Simulation summary

PBEsol gives KNa4Ca4As4O16F (I-4) a full-QHA αV/3 at 300 K (PBEsol) of 21.5 ×10⁻⁶ K⁻¹ and an absolute ratio of negative- to positive-Grüneisen mode contributions to thermal expansion at 300 K (PBEsol) of 0.00 %.